Calculated properties

crystal, symmetry, functional, remark, total magnetic moment per atom [μ_B/atom]
HfO4Pb, #65, r2SCAN+rVV10, -, 0.00
LaN2Sr2, #166, r2SCAN+rVV10, -, 0.00
ordered NiGa0.5Al0.5, #123, GGA-PBEsol, -, 0.00
ThCo3, Pnma, r²SCAN, -, 0.95
Al4GePd3, #160, r²SCAN, -, 0.00
BaNb2O6, #12, r2SCANh, -, 0.00
Au2O4Pd, #70, HSEsol, -, 0.00
MnO7Te2, #147, r2SCAN+U+rVV10, -, 0.00
Ni2Cu4Ag4Al5, I4/mmm, r²SCAN, -, 0.00
GeMo6N2Ni3, #5, r²SCAN, -, 0.00
GeSi5Ti2Zr, #63, r²SCAN, -, 0.00
GeLa2NiO6, #14, r2SCAN+U, -, 0.00
Cs2Li3WAs3Se, Pc, r²SCAN, -, 0.00
S2Ta, #190, r2SCAN+rVV10, the magnetic order is undecided, 0.00
Al26B54Tm, #191, r²SCAN, 4f moments left out, 0.00
Ca4Ni11FeO16, R-3m, r2SCAN+U, the magnetic order is undecided, 0.19